First-principles data

1. Si$_2$N$_2$O (space group Cmc2$_1$), substitutional phosphorus on the silicon site, charge +1, atom: O with 1 P at 1.56 Å and 1 Si at 1.69 Å, 1.6 Å from the defect: r²SCAN ΔSCF (remark: such values missed their lab check) O 1s core-level shift relative to the perfect crystal 1.75 eV, initial-state component of the oxygen 1s XPS chemical shift, referenced to the defect-free host 1.84 eV, core-hole screening component of the oxygen 1s XPS chemical shift vs. the defect-free crystal -0.09 eV
2. amorphous In-Ga-Zn oxide (In:Ga:Zn = 4:2:3), O atom (of a hydroxyl; neighbours In at 2.17 Å (which has 5 O), In at 2.32 Å (6 O), In at 2.34 Å (6 O); H at 0.974 Å; 0.97 Å from the defect) at interstitial H (charge +1; as a hydroxyl; nearest metals Zn at 2.4 Å, In at 2.4 Å, In at 2.7 Å, In at 2.8 Å and In at 3.0 Å): LAK ΔSCF on r²SCAN geometries (remark: a learned potential made the glass; without the cell's charged background, about 0.2 eV higher per unit of positive charge) O 1s core-level shift (CLS) from the mean O binding energy in the pristine film 1.30 eV
3. gallium zinc oxide (amorphous, 1 Ga per 2 Zn), O atom (of a hydroxyl; neighbours Zn at 1.93 Å (which has 4 O), Zn at 2.00 Å (4 O); H at 0.973 Å; 0.97 Å from the defect) at interstitial H (charge -1; as a hydroxyl; nearest metals Zn at 2.5 Å, Zn at 2.7 Å, Zn at 2.8 Å, Ga at 2.9 Å and Ga at 3.0 Å): LAK ΔSCF on r²SCAN geometries (remark: a learned potential made the glass; it may ionize in a larger cell; metals trap two of the electrons, and in HSE06 such forms are almost never as stable as charge +1; without the cell's charged background, about 0.2 eV higher per unit of positive charge) O 1s core-level shift (CLS) from the mean O binding energy in the pristine film 0.61 eV
4. monoclinic ZrO$_2$, substitutional bismuth on the zirconium site, charge -1, atom: O with 3 Zr at 2.13 to 2.22 Å and 1 Bi at 2.42 Å, 2.4 Å from the defect: r²SCAN ΔSCF (remark: such values missed their lab check) ΔE$_B$(O 1s) relative to the same site in the perfect lattice -0.53 eV, O 1s core-level binding energy shift relative to the average over O sites in the perfect crystal -0.30 eV, initial-state O 1s binding-energy shift with respect to the corresponding site in the pristine crystal -0.37 eV, core-hole screening component of the oxygen 1s XPS chemical shift vs. the same crystallographic site in the defect-free crystal -0.16 eV
5. bare RuAl(110), O atom (bonded to C, and to Ru of the surface; one of 4 alike) of intact adsorbed Cr(CO)6, coverage 1.00 per nm²: r²SCAN ΔSCF on r²SCAN+rVV10 geometries (remark: not checked against measurements; at best metastable, as a reacted form is lower) chemical shift of the oxygen 1s binding energy relative to oxygen bonded to carbon in Cr(CO)$_6$ vapour, corrected by adding the work function of the adsorbate-free surface -4.33 eV, O 1s CLS in the initial-state approximation, relative to O bonded to C in gas-phase Cr(CO)$_6$, after addition of the adsorbate-free slab's work function -1.12 eV, final-state term of ΔBE(O 1s) vs. O bonded to C in gas-phase Cr(CO)$_6$, after adding the work function Φ of the adsorbate-free surface -3.21 eV
6. amorphous In-Ga-Zn oxide (In:Ga:Zn = 1:3:2), O atom (neighbours Ga at 1.81 Å (which has 3 O), Ga at 1.90 Å (4 O), Zn at 2.09 Å (4 O); 2.7 Å from the defect) at an O vacancy (charge +2; the missing O was bonded to 2 Ga and 1 Zn; nearest metals Ga at 2.3 Å, Zn at 2.7 Å, Ga at 3.2 Å, Ga at 3.4 Å and Zn at 3.5 Å): HSE06 ΔSCF on r²SCAN geometries (remark: not checked against measurements; a learned potential made the glass; without the cell's charged background, about 0.2 eV higher per unit of positive charge) O 1s core-level shift (CLS) from the mean O binding energy in the pristine film 0.57 eV
7. bixbyite In$_2$O$_3$ (space group Ia-3), nitrogen–aluminum defect pair (N$_{\mathrm{O}}$–Al$_{\mathrm{In}}$), charge +1, on the In site with 6 O at 2.13 to 2.23 Å, atom: O with 1 N at 1.60 Å, 1 Al at 2.01 Å and 2 In at 2.38 to 2.40 Å, 1.6 Å from the defect: PBEsol ΔSCF on r²SCAN geometries (remark: such values missed their lab check) O 1s core-level shift relative to the perfect crystal 1.55 eV
8. reduced-density amorphous InGaZnO$_4$ (ρ = 5.53 g cm⁻³), O atom (neighbours Ga at 1.88 Å (which has 4 O), In at 2.12 Å (5 O), In at 2.20 Å (6 O); 3.09 Å from the defect) at an O vacancy holding one H (charge -1; as H on metal; the missing O was bonded to 1 In and 2 Ga; nearest metals Ga at 1.6 Å, In at 2.3 Å, Ga at 2.6 Å, Zn at 3.5 Å and Ga at 3.5 Å): HSE06 ΔSCF on r²SCAN geometries (remark: not checked against measurements; a learned potential made the glass; metals trap two of the electrons, and in HSE06 such forms are almost never as stable as charge +1; includes a lasting rearrangement of the glass; without the cell's charged background, about 0.2 eV higher per unit of positive charge) O 1s core-level shift (CLS) from the mean O binding energy in the pristine film -0.09 eV
9. m-HfO$_2$, oxygen self-interstitial, charge +2, atom: O with 2 O at 1.47 to 1.51 Å and 2 Hf at 2.27 to 2.60 Å, part of the defect: HSE06 ΔSCF on r²SCAN geometries (remark: such values missed their lab check) O 1s core-level binding energy shift relative to the average over O sites in the perfect crystal 6.03 eV
10. HfO$_2$ on In$_2$O$_3$ (both amorphous), O atom (bonded to 2 Hf at 2.04 to 2.17 Å and 1 In at 2.32 Å; 0.3 Å into the amorphous In2O3 from the interface) in a stack: PBEsol ΔSCF on HSE06 geometries (remark: atoms' shifts narrowly missed their lab check; one small model of the interface) O 1s binding energy shift relative to the average inside the amorphous In$_2$O$_3$ -0.20 eV, O 1s binding-energy shift in the initial-state approximation, referenced to the mean line inside the amorphous In$_2$O$_3$ layer -0.35 eV, final-state contribution to the O 1s core-level shift relative to the mean line inside the amorphous In$_2$O$_3$ 0.15 eV
11. amorphous Al$_2$O$_3$ film with TaN(001) top and bottom electrodes and 4.8 × 10¹⁴ cm⁻² of extra oxygen, added O atom (bonded to 4 Ta at 2.02 to 2.05 Å; 3.3 Å into the electrode from the electrode's outer plane) at interstitial O (3.3 Å into the electrode from the electrode's outer plane) in a stack: PBEsol ΔSCF on r²SCAN geometries (remark: atoms' shifts narrowly missed their lab check; one small model of the interface; the stack has a lower, rebuilt form; includes a wider rearrangement of the stack; the shift's zero is unsure by a few tenths of an eV; includes this model's interface dipole) O 1s core-level shift relative to the mean binding energy 3 to 5.5 Å from the metal in defect-free amorphous Al$_2$O$_3$ -0.57 eV, frozen-orbital (initial-state) contribution to the O 1s BE shift relative to the mean line of defect-free amorphous Al$_2$O$_3$ at 3–5.5 Å from the metal 0.98 eV, final-state relaxation contribution to the O 1s BE shift relative to the average for atoms 3 to 5.5 Å from the metal in pristine amorphous Al$_2$O$_3$ -1.55 eV
12. bare Ru(0001), O atom (in C4H10AlO; bonded to C and Al, and to Ru of the surface) of reacted AlMe2(OiPr) (split into C4H10AlO (on Ru) and CH3 (on Ru)), coverage 0.99 per nm²: PBEsol ΔSCF on r²SCAN+rVV10 geometries (remark: not checked against measurements; other products may be lower) core-level O 1s binding-energy shift (relative to O bonded to C and Al in gaseous AlMe2(OiPr), after adding the adsorbate-free surface's work function) -0.48 eV
13. HfO$_2$ on InGaZnO$_4$ (both amorphous), O atom (bonded to 3 Hf at 2.09 to 2.11 Å; 2.2 Å into the amorphous HfO2 from the interface) in a stack: HSE06 ΔSCF (remark: atoms' shifts narrowly missed their lab check; one small model of the interface; the band offset between the layers probably has the wrong sign) O 1s binding energy shift relative to the average inside the amorphous InGaZnO$_4$ -0.90 eV
14. wurtzite ZnO, substitutional scandium on the zinc site, charge +1, atom: O with 1 Sc at 2.00 Å and 3 Zn at 2.02 Å, 2.0 Å from the defect: HSE06 ΔSCF on r²SCAN geometries (remark: such values missed their lab check) O 1s core-level shift relative to the perfect crystal 0.75 eV
15. MIM structure with a monoclinic HfO$_2$(010) dielectric and TiN(001) electrodes, O atom (bonded to 4 Hf at 2.18 to 2.65 Å; 2.1 Å from the defect's centre; 3.8 Å into the monoclinic HfO2(010) from the electrode's outer plane) at interstitial H (1.7 Å into the monoclinic HfO2(010) from the electrode's outer plane) in a stack: PBEsol ΔSCF on r²SCAN geometries (remark: atoms' shifts narrowly missed their lab check; one small model of the interface; the stack has a lower, rebuilt form; includes a wider rearrangement of the stack; atoms move off their sites) O 1s BE shift vs. the same atom without the defect -0.82 eV, initial-state contribution to the O 1s core-level shift relative to the same atom without the defect -0.73 eV, final-state contribution to the O 1s core-level shift relative to the same atom without the defect -0.09 eV
16. amorphous indium gallium zinc oxide with an atomic ratio of In:Ga:Zn = 1:3:6, O atom (neighbours Zn at 1.82 Å (which has 4 O), Zn at 1.89 Å (4 O), Zn at 1.91 Å (4 O); 2.63 Å from the defect) at an O vacancy (charge +2; the missing O was bonded to 1 Ga and 2 Zn; nearest metals Zn at 1.9 Å, Ga at 2.4 Å, Zn at 2.5 Å, Ga at 2.8 Å and Zn at 3.6 Å): HSE06 ΔSCF on r²SCAN geometries (remark: not checked against measurements; a learned potential made the glass; without the cell's charged background, about 0.2 eV higher per unit of positive charge) O 1s core-level shift (CLS) from the mean O binding energy in the pristine film -0.92 eV
17. zinc-blende SiGe (space group F-43m), interstitial O next to interstitial O, an ordered alloy, charge 0, atom: O with 1 Si at 1.62 Å and 1 Ge at 1.84 Å, part of the defect: r²SCAN ΔSCF (remark: such values missed their lab check; one k-point can split like atoms by about 0.3 eV) O 1s BE shift referenced to the O_i defect with charge 0 -0.05 eV, initial-state term of ΔE$_B$(O 1s) (reference: interstitial O, defect charge 0) -0.03 eV, final-state component of the O 1s CLS (vs. O_i with q = 0) -0.02 eV
18. amorphous In-Ga oxide (In:Ga = 1:2), O atom (neighbours Ga at 1.83 Å (which has 4 O), Ga at 1.86 Å (4 O), Ga at 1.94 Å (3 O); 3.0 Å from the defect) at an O vacancy (charge 0; the missing O was bonded to 1 In and 2 Ga; nearest metals Ga at 1.6 Å, Ga at 1.7 Å, In at 2.2 Å, In at 3.3 Å and Ga at 3.5 Å): LAK ΔSCF on r²SCAN geometries (remark: not checked against measurements; a learned potential made the glass) O 1s core-level shift (CLS) from the mean O binding energy in the pristine film 0.28 eV
19. sapphire (Al$_2$O$_3$), substitutional gold on the aluminum site, charge -2, atom: O with 3 Al at 1.78 to 1.86 Å, 1 Au at 2.09 Å and 1 O at 2.30 Å, 2.1 Å from the defect: PBEsol ΔSCF on r²SCAN geometries (remark: such values missed their lab check) O 1s core-level shift relative to the perfect crystal -1.36 eV
20. dehydrated amorphous SiO$_2$ with strained, exposed Si sites and 1.4 free OH/nm², O atom (in C5HF6O2; bonded to C, and to Si of the surface) of reacted hexafluoroacetylacetone (enol) (split into C5HF6O2 (on Si) and H (on O)), areal coverage of 0.69 per square nanometer: r²SCAN ΔSCF on r²SCAN+rVV10 geometries (remark: not checked against measurements; one small patch, and a learned potential made the glass; the surface is metastable, as it has a lower form; other products may be lower) core-level O 1s binding-energy shift (relative to O bonded to C in gaseous Hhfac) 0.52 eV, initial-state part of the O 1s shift (relative to O bonded to C in gaseous Hhfac) 0.85 eV, final-state (screening) part of the O 1s shift (relative to O bonded to C in gaseous Hhfac) -0.33 eV
21. indium zinc oxide (amorphous, 1 In per 1 Zn), O atom (neighbours Zn at 1.98 Å (which has 4 O), Zn at 1.99 Å (4 O), In at 2.12 Å (6 O), In at 2.38 Å (6 O)), defect-free quenched configuration #3: HSE06 ΔSCF on r²SCAN geometries (remark: not checked against measurements; a learned potential made the glass) O 1s core-level shift (CLS) from the mean O binding energy in the pristine film -0.07 eV
22. indium gallium oxide (amorphous, 1 In per 1 Ga), O atom (neighbours In at 2.09 Å (which has 6 O), In at 2.11 Å (6 O), In at 2.24 Å (5 O), In at 2.26 Å (6 O); 3.19 Å from the defect) at an O vacancy (charge +2; the missing O was bonded to 1 In and 2 Ga; nearest metals Ga at 1.9 Å, In at 2.5 Å, Ga at 2.7 Å, In at 3.4 Å and Ga at 3.5 Å): HSE06 ΔSCF on r²SCAN geometries (remark: not checked against measurements; a learned potential made the glass; includes a lasting rearrangement of the glass; without the cell's charged background, about 0.2 eV higher per unit of positive charge) O 1s core-level shift (CLS) from the mean O binding energy in the pristine film 0.09 eV
23. amorphous indium gallium zinc oxide with an atomic ratio of In:Ga:Zn = 2:3:1, O atom (neighbours Ga at 1.94 Å (which has 5 O), Ga at 1.95 Å (5 O), Ga at 2.15 Å (5 O), In at 2.18 Å (5 O); 2.49 Å from the defect) at an O vacancy (charge 0; the missing O was bonded to 1 In and 2 Ga; nearest metals Ga at 1.5 Å, Ga at 1.5 Å, In at 2.3 Å, Ga at 2.7 Å and Ga at 3.5 Å): LAK ΔSCF on r²SCAN geometries (remark: not checked against measurements; a learned potential made the glass) O 1s core-level shift (CLS) from the mean O binding energy in the pristine film 0.18 eV
24. bare Si(100), with buckled dimers (p(2×2)), O atom (bonded to N, and to Si of the surface) of intact adsorbed Co(CO)3(NO), coverage 0.85 per nm²: r²SCAN ΔSCF on r²SCAN+rVV10 geometries (remark: not checked against measurements; less sure, as electrons probably drifted into a level that the hole pulls down) chemical shift ΔE$_b$ of the oxygen 1s binding energy relative to oxygen bonded to nitrogen in Co(CO)$_3$(NO) vapour -3.88 eV, final-state component ΔE$_{final}$ of the O 1s shift from O bonded to N in Co(CO)$_3$(NO) gas -1.82 eV
25. amorphous In-Ga-Zn oxide (In:Ga:Zn = 1:1:4), O atom (neighbours Ga at 1.84 Å (which has 4 O), Zn at 1.91 Å (4 O), Zn at 1.94 Å (4 O)), defect-free, quenched sample 4: r²SCAN ΔSCF (remark: not checked against measurements; a learned potential made the glass) O 1s core-level shift (CLS) from the mean O binding energy in the pristine film -0.21 eV
26. hydroxylated anatase TiO$_2$(001) slab with 4.7 terminally bound OH per nm² of surface, O atom (in C9H21O3Ti; bonded to C and Ti; accepting an H bond from O; one of 3 alike) of the adsorbed product of the step O-H* + Ti(OiPr)4 → O-Ti(OiPr)3* + iPrOH, areal coverage of 0.78 per square nanometer: HSE06 ΔSCF on r²SCAN+rVV10 geometries (remark: not checked against measurements; the real surface's full reconstruction is left out; the product may have lower forms) core-level O 1s binding-energy shift (relative to O bonded to C and Ti in gaseous Ti(OiPr)4) -0.31 eV
27. HfO$_2$ (amorphous) on MoS$_2$ (monolayer), O atom (bonded to 3 Hf at 1.98 to 2.23 Å; 1.4 Å from the defect's centre; 4.5 Å into the amorphous HfO2 from the interface) at interstitial H (charge +1; 3.7 Å into the amorphous HfO2 from the interface) in a stack: PBEsol ΔSCF on HSE06+D3(BJ) geometries (remark: atoms' shifts narrowly missed their lab check; one small model of the interface) O 1s BE shift vs. the same atom without the defect 0.54 eV, initial-state contribution to the O 1s core-level shift relative to the same atom without the defect 0.45 eV, final-state contribution to the O 1s core-level shift relative to the same atom without the defect 0.09 eV
28. HfO$_2$ on SiO$_2$/Si(110), O atom (bonded to 2 Si at 1.61 to 1.67 Å with an angle of 141°; 3.3 Å from the defect's centre; 0.6 Å into the amorphous SiO2 from the Si/SiO2 interface at the channel's lower face) at a Si dangling bond (backed by three Si, a centre of the Pb family) (charge -1; 0.6 Å into the Si from the Si/SiO2 interface at the channel's lower face) in a stack: HSE06 ΔSCF (remark: atoms' shifts narrowly missed their lab check; one small model of the interface) shift in the oxygen 1s binding energy from its average in the interior of the amorphous SiO$_2$ on the channel's upper face in the structure without the defect -1.30 eV
29. Mo(110), with half a layer of O in threefold hollows (2×1), O atom (bonded to H and O; donating an H bond to O) of intact adsorbed H2O2, coverage 0.89 per nm²: RPBE ΔSCF on r²SCAN+rVV10 geometries (remark: not checked against measurements; at best metastable, as a reacted form is lower) shift in oxygen 1s binding energy from that of oxygen bonded to hydrogen and oxygen in H$_2$O$_2$ vapour, once the work function of the surface without the adsorbate is added -3.34 eV
30. TiN(111)/o-Hf$_{0.5}$Zr$_{0.5}$O$_2$/TiN(111) heterostructure with extra O at an areal density of 5.6 nm⁻², O atom (bonded to 2 Hf at 2.10 to 2.20 Å and 2 Ti at 2.23 to 2.41 Å; 2.3 Å from the defect's centre; 1.5 Å into the orthorhombic Hf0.5Zr0.5O2 from the electrode's outer plane that the polarization points towards) at a Ti vacancy (in the electrode's outer plane that the polarization points towards) in a stack: r²SCAN ΔSCF (remark: atoms' shifts narrowly missed their lab check; one small model of the interface; the oxide has a head-to-head domain wall; the shift's zero is unsure by a few tenths of an eV) core-level O 1s binding-energy shift (relative to the mean line 3 to 5.5 Å from the metal in the orthorhombic Hf0.5Zr0.5O2 without the defect) -0.46 eV
31. amorphous HfO$_2$ film with TaN(001) top and bottom electrodes and 4.8 × 10¹⁴ cm⁻² of extra oxygen, O atom (bonded to 2 Ta at 2.16 to 2.23 Å and 2 Hf at 2.22 to 2.31 Å; 1.8 Å from the defect's centre; 1.9 Å into the amorphous HfO2 from the electrode's outer plane) at an O vacancy (2.0 Å into the amorphous HfO2 from the electrode's outer plane) in a stack: PBEsol ΔSCF on r²SCAN geometries (remark: atoms' shifts narrowly missed their lab check; one small model of the interface; the stack has a lower, rebuilt form; includes a wider rearrangement of the stack; atoms move off their sites; a lower structure may be missing) O 1s BE shift vs. the same atom without the defect 0.10 eV, initial-state contribution to the O 1s core-level shift relative to the same atom without the defect 0.28 eV, final-state contribution to the O 1s core-level shift relative to the same atom without the defect -0.18 eV
32. SiO$_2$/Si(001), O atom (bonded to 2 Si at 1.62 to 1.63 Å with an angle of 148°; 2.0 Å from the defect's centre; 0.7 Å into the Si from the interface) at a Si dangling bond (backed by two Si and one O) with added F (charge 0; 0.7 Å into the Si from the interface) in a stack: r²SCAN ΔSCF on HSE06 geometries (remark: atoms' shifts narrowly missed their lab check; one small model of the interface) O 1s BE shift vs. the same atom without the defect 0.16 eV